Crystal & System & Method & Remark & Result \\
\hline
a-SiO2 (4.1 OH/nm²) & MoCl5 adsorbed on a full inhibitor layer of butyltrihydroxysilane (bound by Si(nBu)(OH)3 + H* → SiC4H11O2* + H2O; 2.8 per nm²), lateral cell area: 1.45 nm² & transition-state theory on HSE06-D3(BJ)//r²SCAN+rVV10 & not checked against measurements; one patch of a glass that a learned potential made; the slab has a lower form; with estimated vibrations & Arrhenius desorption activation energy of the intact molecule at 400 °C 1.13 eV; log10(k_des/s⁻¹) for molecular desorption at 250 °C 6.6; log10(k_des/s⁻¹) for molecular desorption at 400 °C 9.0; log10(k_des/s⁻¹) for molecular desorption at 550 °C 10.5 \\
a-WO3 surface (4.1 OH nm⁻²) representing the native oxide of tungsten & bis(ethylcyclopentadienyl)ruthenium adsorbed on a full inhibitor layer of butylphosphonic acid (bound by BuPO3H2 + OH* → PC4H10O3* + H2O; 1.4 per nm²), lateral cell area: 1.46 nm² & transition-state theory on optB88-vdW//r²SCAN+rVV10 & not checked against measurements; its electronic state is in doubt; one patch of a glass that a learned potential made; with estimated vibrations & Arrhenius desorption activation energy of the intact molecule at 250 °C 1.23 eV; log10(k_des/s⁻¹) for molecular desorption at 150 °C 3.6; log10(k_des/s⁻¹) for molecular desorption at 250 °C 6.4; log10(k_des/s⁻¹) for molecular desorption at 350 °C 8.3 \\
clean (0001) facet of Ru & octylphosphonic acid adsorbed, lateral cell area: 1.57 nm² & transition-state theory on rev-vdW-DF2//r²SCAN+rVV10 & this method missed its lab check on desorption; crowded by its periodic images & Arrhenius desorption activation energy of the intact molecule at 250 °C 1.91 eV; log10(k_des/s⁻¹) for molecular desorption at 150 °C -2.5; log10(k_des/s⁻¹) for molecular desorption at 250 °C 1.9; log10(k_des/s⁻¹) for molecular desorption at 350 °C 4.9; log10(k_des/s⁻¹) for molecular desorption at 450 °C 7.0 \\
a-HfO2 (6.7 OH/nm²) & H2O adsorbed on a full inhibitor layer of chlorotrimethylsilane (bound by SiMe3Cl + H* → SiC3H9* + HCl; 2.5 per nm²), lateral cell area: 1.19 nm² & transition-state theory on r²SCAN+rVV10 & this method missed its lab check on layers' densities and losses; one patch of a glass that a learned potential made & Arrhenius desorption activation energy of the intact molecule at 250 °C 0.91 eV; log₁₀ of the Arrhenius prefactor for desorption of the intact molecule, in s⁻¹, at 250 °C 16.5; log10(k_des/s⁻¹) for molecular desorption at 150 °C 5.7; log10(k_des/s⁻¹) for molecular desorption at 250 °C 7.8; log10(k_des/s⁻¹) for molecular desorption at 350 °C 9.2; log10(k_des/s⁻¹) for molecular desorption at 450 °C 10.2 \\
amorphous Si3N4 with 4.3 NH2 and 4.3 NH per nm² & MoO2Cl2 adsorbed on a full inhibitor layer of CF3C2H4SH (bound by CF3C2H4SH + NH2* → C3H4SF3* + NH3; 3.4 per nm²), less one molecule per cell,, 1.16 nm² cell & transition-state theory on rev-vdW-DF2//r²SCAN+rVV10 & not checked against measurements; one patch of a glass that a learned potential made; the reference layer relaxed to a lower form; the slab has a lower form; with estimated vibrations & Arrhenius desorption activation energy of the intact molecule at 400 °C 0.68 eV; log10(k_des/s⁻¹) for molecular desorption at 250 °C 11.6; log10(k_des/s⁻¹) for molecular desorption at 400 °C 13.1 \\
bare TiN(100) surface & MoCl5 adsorbed on a full inhibitor layer of pyridine (bound by pyridine → C5H4N* + ½ H2; 4.5 per nm²), less one molecule per cell,, lateral cell area: 1.78 nm² & transition-state theory on optB88-vdW//r²SCAN+rVV10 & not checked against measurements; with estimated vibrations & Arrhenius desorption activation energy of the intact molecule at 400 °C 2.79 eV; log10(k_des/s⁻¹) for molecular desorption at 250 °C -7.6; log10(k_des/s⁻¹) for molecular desorption at 400 °C -1.6; log10(k_des/s⁻¹) for molecular desorption at 550 °C 2.2 \\
a-Al2O3 (7.2 OH/nm²) & tetrakis(dimethylamido)titanium adsorbed, lateral cell area: 1.11 nm² & transition-state theory on r²SCAN+rVV10 & not checked against measurements; one patch of a glass that a learned potential made; the slab has a lower form & Arrhenius desorption activation energy of the intact molecule at 250 °C 1.44 eV; log₁₀ of the Arrhenius prefactor for desorption of the intact molecule, in s⁻¹, at 250 °C 22.3; log10(k_des/s⁻¹) for molecular desorption at 150 °C 5.2; log10(k_des/s⁻¹) for molecular desorption at 250 °C 8.5; log10(k_des/s⁻¹) for molecular desorption at 350 °C 10.7; log10(k_des/s⁻¹) for molecular desorption at 450 °C 12.3 \\
clean (110) facet of W & H2O adsorbed on a full inhibitor layer of hexafluoroacetylacetone (enol) (bound by Hhfac → C5HO2F6* + ½ H2; 2.0 per nm²), lateral cell area: 1.48 nm² & transition-state theory on rev-vdW-DF2//r²SCAN+rVV10 & r2SCAN+rVV10 missed its lab check on layers' densities and losses & Arrhenius desorption activation energy of the intact molecule at 250 °C 0.89 eV; log10(k_des/s⁻¹) for molecular desorption at 150 °C 5.6; log10(k_des/s⁻¹) for molecular desorption at 250 °C 7.6; log10(k_des/s⁻¹) for molecular desorption at 350 °C 9.0; log10(k_des/s⁻¹) for molecular desorption at 450 °C 9.9 \\